DFT results

formula  space group  method  enthalpy of formation [eV per atom]
U4V2O13(SeO4)4  P-1, triclinic  r²SCAN+D4  -2.05
PtSn3O8  Pmn21  r²SCAN+rVV10  -1.62
Zn16S17  C2  HSE06 hybrid DFT  -0.88
Hf2ZrTaO3NS4  P1, triclinic  r2SCAN meta-GGA  -2.35